1. monoclinic Ga₃P₂As in No. 9, (001) biaxial strain, ε = -1%: PBEsol calculated band gap 1.31 eV
2. berlinite (AlPO₄), P = 15 GPa: PBE calculated band gap 6.27 eV; vs measured: AlPO4 (phase not stated) at ambient pressure: optical gap = 8.1 eV
3. rhombohedral TiSi₄C₅ in No. 160, +2.4% biaxial strain in (112̄0), no Poisson relaxation: PBE calculated band gap 0.71 eV
4. SiO2 in P213, -1.2% uniaxial strain along [110]: PBEsol calculated band gap 5.68 eV; vs measured: unstrained SiO2 (amorphous): band gap = 8.9 eV (approximate)